Simulation summary

At the DFT-r2SCAN level, an O atom (bonded to 1 In and 2 Ga; 2.37 Å from the defect) at interstitial H (charge -1; as a hydroxyl; nearest metals Ga at 2.4 Å, Zn at 2.4 Å, Ga at 2.5 Å, Ga at 2.5 Å and In at 2.8 Å) in amorphous In-Ga-Zn-O (In:Ga:Zn = 1:4:1) (remark: such values missed their lab check; a learned potential made the glass; metals trap two of the electrons, and in HSE06 such forms are almost never as stable as charge +1) shows a ¹⁷O quadrupole coupling C_Q (eQV_zz/h) of 5.21 MHz and a quadrupolar asymmetry parameter η$_{Q}$ of 0.12.

At the HSE06 on r2SCAN geometries level, an O atom (bonded to 1 In, 1 Ga and 2 Zn; 2.54 Å from the defect) at an O vacancy (charge +2; the missing O was bonded to 2 In and 2 Zn; nearest metals In at 2.2 Å, Zn at 2.5 Å, Zn at 2.5 Å, Zn at 2.9 Å and Zn at 3.2 Å) in amorphous In-Ga-Zn-O (In:Ga:Zn = 5:1:6) (remark: such values missed their lab check; a learned potential made the glass; includes a lasting rearrangement of the glass) shows a ¹⁷O quadrupole coupling C_Q (eQV_zz/h) of -3.02 MHz.